formula  space group  system  theory  average distance from each atom to its closest neighbor [Å]  film thickness measured between the outermost atomic centers [Å]  shortest interatomic distance d_min [Å]
IrTaSi2  Pmn2_1  (010) facet, film thickness 11.2 Å  GGA-PBE  2.503  9.955  2.418
Zn2SrN2  P-3m1  (11-20) facet, film thickness 5.4 Å  r²SCAN  2.132  3.988  1.992